Simulation summary

[r²SCAN+rVV10] ilmenite-type CaPbO3: computed band gap = 1.99 eV
[PBEsol] triclinic TaNbW10 [P-1]: longitudinal speed of sound in a polycrystal = 5.166 km/s, transverse speed of sound in a polycrystal = 2.778 km/s, elastic Debye temperature = 366.8 K
[r2SCAN] tetragonal LaCu2BiO2S2 [P4mm]: shear modulus (Hill average) = 36.25 GPa, Young's modulus (Hill average) = 95.68 GPa, elastic constant C11 = 172.4 GPa, elastic constant C12 = 56.29 GPa, elastic constant C13 = 60.92 GPa
[r²SCAN+rVV10] tetragonal TiNi6Cd [P4/mmm]: volume = 11.8 Å³ per atom
[r2SCAN] orthorhombic Cs2Rb2AuBr3 [Cmmm]: volume = 45.4 Å³ per atom
[HSE06] cubic ScCuPb [F-43m], lattice parameters set to ScAuPb values: density of states within about 0.2 eV of the Fermi level = 0.133 states/eV per atom
[HSE06] cubic Be3CdTe4 [P-43m]: computed band gap = 2.62 eV
[HSE12s] wolframite-type NiMoO4 (remark: not the ground state): magnetic moment = 0.33 μB per atom
[PBEsol] Ge4Se2STe [Cmmm] (remark: without LO-TO splitting): highest zone-center phonon = 181 cm⁻¹
[mBEEF] SrTiF6 [R-3] (remark: doubtful): hole mass (harmonic mean over directions) = 6.774 m_e
[MACE-MPA-0 (machine-learned potential)] hexagonal KInO2 [P63/mmc], (11-20)-plane biaxial strain: -1% (remark: without LO-TO splitting): highest zone-center phonon = 486 cm⁻¹
[r2SCAN] antiperovskite Sr3SnO [Pm-3m]: volume = 27.3 Å³ per atom
[HSE06+D3(BJ)] VSn2S6 [R-3], on the lattice of ZrSn2S6: computed band gap = 0.00 eV
[PBEsol+SOC] Zr2Cu2GaAl [P-6m2], on the lattice of Zr2Pt2GaAl: computed band gap = 0.00 eV
[HSE06] CsCl-type LaCd [Pm-3m]: density of states within about 0.2 eV of the Fermi level = 1.130 states/eV per atom, mean Fermi velocity = 3.180 10⁵ m/s
[r²SCAN+rVV10] cubic NbNiCo4 [F-43m]: density of states within about 0.2 eV of the Fermi level = 1.155 states/eV per atom, spin polarisation near the Fermi level = -58.35 %, largest spin moment on one atom = 1.760 μB
[PBEsol] rhombohedral Ca4As2HBr [R-3m]: formation energy = -1.22 eV per atom
[HSE06] Fe2B [C2/m]: magnetic moment = 1.78 μB per atom; vs experiment: Fe2B (CuAl2 type, I4/mcm): saturation moment per atom 1.27 μB
[HSE06] NaAg2ScCl6 [R-3], +2% uniaxial strain along [1-100]: uniaxial stress, positive in tension = 0.546 GPa
[PET-OMAD-S (machine-learned potential)] NiAs-type SnCu [P63/mmc], +2.4% biaxial strain in the (10-10) plane, other dimensions held: energy relative to the unstrained cell = 11.67 meV/atom, mean in-plane stress, positive in tension = 4.058 GPa
[PBEsol] rhombohedral MgB2GeO6 [R-3], (11-20)-plane biaxial strain: +3%: lowest optical phonon at the zone centre (negative if imaginary) = 225.6 cm⁻¹, mean electronic relative permittivity = 3.411, long-wavelength refractive index (mean over directions) = 1.847
[MACE-MPA-0 (machine-learned potential)] trigonal CaVZnF6 [P312], (0001)-plane biaxial strain: +2.4%: lowest optical phonon at the zone centre (negative if imaginary) = 115.1 cm⁻¹
[HSE06] cubic Na2Rh [Fm-3m], at 3 gigapascals: computed band gap = 0.00 eV
[r²SCAN+D3(BJ)-ATM] orthorhombic Rb2PdTeSe [Imm2]: lowest optical phonon at the zone centre (negative if imaginary) = 48.78 cm⁻¹, mean electronic relative permittivity = 6.183, long-wavelength refractive index (mean over directions) = 2.487